First-principles data

Crystal, Space group, Case, Functional, Electron work function [eV]
tetragonal Y2RuIr, P4/mmm, (210)-oriented surface, r2SCAN meta-GGA, 3.01
orthorhombic Co2Rh, Cmcm, (311)-oriented surface, r2SCAN meta-GGA, 4.73
ScHf8TiN12, C2/m, (10-2) surface, DFT-LDA, 3.25
monoclinic CoNiSi2, P21/m, "(001)-oriented surface, no spin", r2SCAN meta-GGA, 4.63
orthorhombic ErZrNi, Pnma, "(101)-oriented surface, no spin", r2SCAN+rVV10, 3.20
Mg3Cu2, C2/m, (001) surface, DFT-LDA, 3.66
hexagonal W5N6, P63/mcm, (11-23)-oriented surface, r2SCAN+rVV10, 4.29
tetragonal Sc2MgHfAs4, I4/mmm, (100)-oriented surface, r2SCAN meta-GGA, 4.34
orthorhombic ErScNi, Pmc21, "(120)-oriented surface, no spin", r2SCAN meta-GGA, 3.22
tetragonal SrZn4, I4/mmm, (112)-oriented surface, r2SCAN meta-GGA, 3.30
Mo5Ga, P-3m1, (11-20) surface, r2SCAN meta-GGA, 4.72
monoclinic TbFeSi2, P21/m, (100)-oriented surface, r2SCAN meta-GGA, 3.08
Zr2GaN, P63/mmc, (21-30) surface, r2SCAN meta-GGA, 3.00
Ca2Pd6Si, R-3m, (10-11) surface, DFT-LDA, 4.64
orthorhombic HfZr2TaC2N2, Cmmm, (021)-oriented surface, r2SCAN meta-GGA, 2.75
Heusler Ru2NbAl, -, (100)-oriented surface, r2SCAN meta-GGA, 3.60
rhombohedral Ti2PSe2, R-3m, (0001)-oriented surface, DFT (PBEsol), 5.37
orthorhombic LaY2S4, Cmcm, (023)-oriented surface, r2SCAN meta-GGA, 3.51
trigonal Rh7Pt3Sn2, P-3m1, (0001)-oriented surface, r2SCAN meta-GGA, 5.01
tetragonal ScTi2Ni4Pd5, P4/mmm, "(113)-oriented surface, no spin", r2SCAN meta-GGA, 4.70
monoclinic AgCu2O4, P21, (101)-oriented surface, r2SCAN meta-GGA, 6.09
tetragonal ZrAg6Al2, I4/mmm, (001)-oriented surface, DFT (PBEsol), 4.41
rhombohedral Hf2W3Re, R-3m, (02-21)-oriented surface, r2SCAN meta-GGA, 4.23
orthorhombic Sc3GeSe2, Immm, (001)-oriented surface, r2SCAN meta-GGA, 2.94
orthorhombic MnCo3B2, Fmm2, (110)-oriented surface, r2SCAN meta-GGA, 4.35
orthorhombic Li2Nd2Ge3, Cmcm, (001)-oriented surface, r2SCAN meta-GGA, 3.61
CeB2, P6/mmm, (10-10) surface, r2SCAN meta-GGA, 2.12
cubic rhodium ditelluride (RhTe2), Pa-3, (210)-oriented surface, r2SCAN+rVV10, 4.79
cubic LiTi4S8, F-43m, (100)-oriented surface, DFT (PBEsol), 5.38
orthorhombic MnP, Pnma, (210) surface, r2SCAN meta-GGA, 4.77
hexagonal BaPtGa, P-6m2, (0001)-oriented surface, r2SCAN meta-GGA, 1.80
orthorhombic ThRu2P2, Pnma, (100)-oriented surface, r2SCAN meta-GGA, 4.72